PBEsol+DMFT run on cubic In3MnSr in Pm-3m finished: long-time d-shell moment in the paramagnet (maximum over sites) = 3.052 Bohr magnetons, largest unscreened (instantaneous) d-shell local moment = 3.335 Bohr magnetons
GGA-PBEsol run on orthorhombic SnVS3Se in Ima2, +2% biaxial strain in the (001) plane finished: magnetic moment = 0.15 Bohr magnetons per atom
PET-OMat-S (machine-learned potential) run on rhombohedral In2SbSe in R-3m finished: heat of formation = -0.19 eV atom⁻¹
r2SCAN-L run on tetragonal PtB in I4/mmm, +1.8% shear strain between [110] and [001] finished: density of electronic states g(E) within roughly 0.2 eV on either side of the Fermi level = 0.102 states/eV per atom
GGA-PBEsol run on M'-LuTaO4 in P2/c, +1% biaxial strain in the (100) plane finished: CBM effective mass = 1.88 m_e
GGA-PBEsol run on Ca2Ag7AuP4 in Pm, +1.2% biaxial strain in the (001) plane finished: density of electronic states g(E) within roughly 0.4 eV on either side of the Fermi level = 0.175 states/eV per atom, E_strain = 2.215 meV per atom, average in-plane stress (σ_xx + σ_yy)/2 (tensile > 0) = 1.700 GPa
r2SCAN+D3(BJ) run on monoclinic PtMo3S7Te in Pm, -1.2% uniaxial strain along [100] finished: lattice parameter a = 5.582 angstrom, unit cell dimension b = 3.326 angstrom, unit-cell edge length c = 12.77 angstrom, mass per unit volume = 5.878 g/cm3, mean nearest-neighbour distance = 2.396 angstrom, shortest Te–X distance (X in the first shell) = 2.708 angstrom
RS-DDH run on monoclinic C18H16Se2 in P2_1/c finished: computed band gap = 4.47 eV